Compound	Space group	Functional	Energy width ΔE of the hyperbolic window [eV]	Mean ε2 over 800–2500 nm (interband only, no Drude term)
orthorhombic ScZn₃	Cmcm	DFT-r2SCAN	0.00	40
monoclinic In₆Sn₅	C2/m	DFT-r2SCAN	0.00	86
tetragonal Ca₆GaAl	I4/mmm	DFT-r2SCAN	0.00	31
tetragonal LaCu₂Ag₂	I4/mmm	DFT-r2SCAN	0.00	51
orthorhombic Pd₅AgAu₆	Cmmm	DFT-r2SCAN	0.00	24
orthorhombic Mg₅Bi	Cmmm	DFT-r2SCAN	0.00	44
rhombohedral Ag₃Al₄	R3̄m	DFT-r2SCAN	0.00	58
Al2Ti5N3	R-3m	DFT-r2SCAN	0.00	35
orthorhombic Sr₂RhIrAl₄	Amm2	DFT-r2SCAN	0.00	31
tetragonal YGeS	P4/nmm	DFT-r2SCAN	0.85	5.9
monoclinic SrMg₁₁Ag	C2/m	DFT-r2SCAN	0.00	55
orthorhombic MgGaBi	Pnma	r2SCAN+rVV10	0.00	44
orthorhombic SrRhZn₂	Cmcm	DFT-r2SCAN	0.00	28
orthorhombic Ce	Cmcm	DFT-r2SCAN	0.00	75
rhombohedral Ca₄Ag₂Au	R3̄m	DFT-r2SCAN	0.00	42
tetragonal La₃In	I4/mmm	DFT-r2SCAN	0.00	47
monoclinic TaNb₂W₂Mo₄	C2/m	DFT-r2SCAN	0.00	38
orthorhombic Sr₃In₈Ge₃	Immm	DFT-r2SCAN	0.00	55
tetragonal Nb₅Zn	P4/mmm	DFT-r2SCAN	0.00	56
tetragonal MgCu₃Al₂	P4/mmm	DFT-r2SCAN	0.00	32
CaMgAgZn2	Imm2	DFT-r2SCAN	0.00	30
CaCu2GaAl	P4/nmm	DFT-r2SCAN	0.00	37
Sr2RhAuAl4	Amm2	DFT-r2SCAN	0.00	32
trigonal Mg₃RhPt₂	P3̄m1	DFT-r2SCAN	0.00	35